DFT results

PBE+D3(BJ) run on InB₇N₈ in #44 finished: DOS near EF (about ±0.4 eV) = 0.045 states/eV per atom